Calculated properties

r2SCAN+rVV10 run on Cu3Nb2O8 (space group P-1, No. 2), nitrogen replacing oxygen (NO) (site 4 of 4), on 1 of 16 sublattice sites (remark: not the ground state) finished: net spin moment of the cell = 5 μB, largest spin moment on one atom = 0.681 μB